DFT results

ScSb3Te6 (space group R-3m) by HSE06 -> computed smallest valence-to-conduction band separation at the same k-point 1.10 eV
CaV4S8 (space group Cm) by HSE06 -> computed smallest valence-to-conduction band separation at the same k-point 1.05 eV